First-principles data

crystal; symmetry; case; functional; Ir isomer shift relative to Ir metal [mm/s]; electric quadrupole splitting at the iridium nucleus [mm/s]; principal component of the electric field gradient at the iridium site [×10²¹ V/m²]; η_Q(Ir)
Ca4IrBi; C2/c; 193Ir Mössbauer spectrum; DFT-r2SCAN; 1.51; -4.82; -30.7; 0.32